Simulation summary

| Formula | Symmetry | Case | Method | Remark | Result |
|---|---|---|---|---|---|
| TaNa3SSe3 | R3m, rhombohedral | - | HLE16 | - | mean high-frequency relative permittivity 2.189; mean long-wavelength refractive index 1.480; extraordinary minus ordinary refractive index -0.025 |
| B7N5P2 | I-4m2, tetragonal | P = 5 GPa | GGA-PBEsol | - | softest optical mode frequency at q = 0 (negative if unstable) 213.0 cm⁻¹; κ_l,avg (300 K) 208.8 W/(m·K); phonon thermal conductivity perpendicular to the c-axis at 300 K 253.8 W/(m·K); average lattice thermal conductivity of the isotopically pure crystal at 300 K 235.5 W/(m·K) |
| AuSbO2 | P2_1/m, monoclinic | - | GGA-PBEsol | - | electron effective mass 0.63 m₀ |
| Ni6TaHf | P-6m2, hexagonal | - | r2SCAN+rVV10 | - | calculated energy gap 0.00 eV |
| LaGe2 | I41/amd | on the lattice of LaSi2 | DFT-LDA | - | softest optical mode frequency at q = 0 (negative if unstable) 73.43 cm⁻¹ |
| ZnAl2Fe9 | P-3m1, trigonal | - | r²SCAN | - | calculated energy gap 0.00 eV |
| Al4NP2As | Pmm2, orthorhombic | uniaxially strained by +0.5% along [001] | r²SCAN | - | maximum first-shell bond length around arsenic 2.395 Å |
| Nb5TaN6 | R32, rhombohedral | - | DFT-LDA | - | calculated energy gap 0.00 eV |
| TiLi2Se3 | Imm2, orthorhombic | - | r²SCAN | without LO-TO splitting | maximum zone-center phonon frequency (no LO-TO splitting) 376 cm⁻¹ |
| W2B | I4/mcm, tetragonal | uniaxially strained by +4.5% along [100] | PET-OMAD-S (machine-learned potential) | without LO-TO splitting | maximum zone-center phonon frequency (no LO-TO splitting) 548 cm⁻¹ |
| GaSiP | R3m, rhombohedral | - | PET-MAD-S 1.6 (machine-learned potential) | - | κ_l,avg (300 K) 51.29 W/(m·K); phonon thermal conductivity perpendicular to the c-axis at 300 K 56.57 W/(m·K); κ_ph ∥ c at 300 K 40.73 W/(m·K); average lattice thermal conductivity of the isotopically pure crystal at 300 K 53.39 W/(m·K) |
| CdMg3O4 | Pmmm, orthorhombic | uniaxially strained by -0.75% along [100] | HSE | - | calculated direct band gap 4.413 eV; strain energy 0.482 meV/atom; uniaxial normal stress (compression negative) -1.997 GPa |